{"compound": "1T-TiS2", "space_group": "P-3m1", "system": "Si substituting for S, 1 in 18", "method": "DFT-r2SCAN", "remark": "doubtful: it includes the strain energy of another functional's geometry", "ΔE_sub [eV]": 3.77}
{"compound": "hexagonal Zr₃RhGa₅ intermetallic", "space_group": "P6̄2m, No. 189", "method": "PET-OMat-S (machine-learned potential)", "E_form [eV/atom]": -0.66}
{"compound": "Heusler MnFe₂Ge", "system": "(110)-oriented surface, film 7.9 angstroms in thickness", "method": "SevenNet-l3i5 (machine-learned potential)", "surface energy per unit area [J m⁻²]": 1.46}
{"compound": "rhombohedral IrRh₂Pt intermetallic", "space_group": "R3̄m, No. 166", "system": "(112̄0)-oriented surface, film 8.1 angstroms in thickness", "method": "DFT-HSE06", "electronic density of states near the Fermi level (within about 0.2 eV) [states/eV per atom]": 0.980}
{"compound": "Na3VBr6", "space_group": "C2", "system": "neutral Na vacancy (site 2 of 3), 30-atom cell, from the pure elements", "method": "r2SCAN+D3(BJ)-ATM", "formation energy E_f [eV]": 3.89}
{"compound": "TiNb2Mo3", "space_group": "Cmm2", "system": "(010) surface, 9.0 Å film", "method": "DFT-r2SCAN", "electronic density of states near the Fermi level (within about 0.2 eV) [states/eV per atom]": 1.138}
{"compound": "monoclinic Sr₂PdAg intermetallic", "space_group": "P2₁/m, No. 11", "system": "(010)-oriented surface, film 6.9 angstroms in thickness", "method": "DFT-PBEsol", "surface energy per unit area [J m⁻²]": 0.72}
{"compound": "trigonal ZrWMo₂S₈ (zirconium tungsten molybdenum sulfide)", "space_group": "P3m1, No. 156", "system": "La(Zr) defect, on 1 of 4 sublattice sites", "method": "HISS", "electronic density of states near the Fermi level (within about 0.4 eV) [states/eV per atom]": 0.084}
{"compound": "MgZrZn₂ intermetallic", "system": "(110) thin film, thickness: approx. 9 Å", "method": "DFT-r2SCAN", "work function Φ [eV]": 3.85}
{"compound": "tetragonal MoPt intermetallic", "space_group": "P4/mmm, No. 123", "system": "(101)-oriented surface, film 4.5 angstroms in thickness", "method": "DFT (LDA)", "work function Φ [eV]": 5.37}
{"compound": "MoCo3", "space_group": "I4/mmm", "system": "neutral Co-on-Mo antisite, 32-atom cell", "method": "SOGGA", "electronic density of states near the Fermi level (within about 0.4 eV) [states/eV per atom]": 1.218, "degree of spin polarisation around EF [%]": -23.36, "total spin magnetic moment of the cell [μB]": 18.41, "maximum local spin moment [μB]": 1.531}
{"compound": "tetragonal CaScTaIr₂ intermetallic", "space_group": "I4̄m2, No. 119", "system": "(100)-oriented surface, film 4.3 angstroms in thickness", "method": "DFT-HSE06", "electronic density of states near the Fermi level (within about 0.2 eV) [states/eV per atom]": 0.673}
{"compound": "trigonal Hf₃NbAl₂C₂ (hafnium niobium aluminum carbide)", "space_group": "P3m1, No. 156", "method": "DFT-PBEsol", "remark": "without LO-TO splitting", "ω_max(Γ) [cm⁻¹]": 622}
{"compound": "orthorhombic Ge1 Rh2 Si1 Sr1", "space_group": "Cmme, No. 67", "system": "Sb(Si) defect, on 1 of 6 sublattice sites", "method": "rVV10", "electronic density of states near the Fermi level (within about 0.4 eV) [states/eV per atom]": 0.557}
{"compound": "triclinic Cd₆HgTe₇ (cadmium mercury telluride)", "space_group": "P1, No. 1", "system": "V(Cd) (q = 0) defect (site 1 of 6), 28-atom simulation cell, with respect to the elemental phases", "method": "DFT-r2SCAN", "formation energy E_f [eV]": 2.80}
{"compound": "tetragonal Ca₂Rh₄InSb₃ (calcium rhodium indium antimonide)", "space_group": "P4̄m2, No. 115", "system": "V(Rh) (q = 0) defect (site 2 of 3), 30-atom simulation cell, with respect to the elemental phases", "method": "MACE-MPA-0 (machine-learned potential)", "formation energy E_f [eV]": 1.00}
{"compound": "monoclinic MgLa₂Y intermetallic", "space_group": "C2/m, No. 12", "system": "(100)-oriented surface, film 10.5 angstroms in thickness", "method": "DFT-HSE06", "work function Φ [eV]": 3.02}
{"compound": "ferroelectric LiNbO3", "space_group": "R3c", "system": "Zn substituting for Nb, 1 in 8", "method": "DFT-PBEsol", "total spin magnetic moment of the cell [μB]": 3, "maximum local spin moment [μB]": 0.521}
{"compound": "cubic TiRuCoAl intermetallic", "space_group": "F4̄3m, No. 216", "method": "DFT (LDA)", "remark": "doubtful: it includes the strain energy of another functional's geometry", "E_form [eV/atom]": -0.75}
{"compound": "Ti3AlC", "space_group": "R-3m", "system": "Pb substituting for Ti, 1 in 21", "method": "r2SCAN+SOC", "remark": "doubtful: it includes the strain energy of another functional's geometry", "ΔE_sub [eV]": 5.06}
{"compound": "tetragonal SrAg₆Sn₂ intermetallic", "space_group": "P4/mmm, No. 123", "system": "Pb(Ag) defect (14-fold site), on 1 of 24 sublattice sites", "method": "DFT-r2SCAN", "cell length a [Å]": 4.687, "lattice constant c [Å]": 9.192, "average bond length at the dopant site (14 nearest neighbors) [Å]": 3.096, "relative change in mean atomic volume [%]": 1.469}
{"compound": "monoclinic Y₂Ni₂Cu₃ intermetallic", "space_group": "C2/m, No. 12", "system": "(100)-oriented surface, film 13.2 angstroms in thickness", "method": "DFT-HSE06", "electronic density of states near the Fermi level (within about 0.2 eV) [states/eV per atom]": 0.354}
{"compound": "tetragonal BeP₂ (beryllium diphosphide)", "space_group": "P4₁2₁2, No. 92", "system": "(001)-oriented surface, film 17.0 angstroms in thickness", "method": "MS2", "computed energy gap [eV]": 1.71}
{"compound": "monoclinic Mo1 Se2 Te2 W1", "space_group": "Cm, No. 8", "method": "rVV10", "remark": "without LO-TO splitting", "ω_max(Γ) [cm⁻¹]": 285}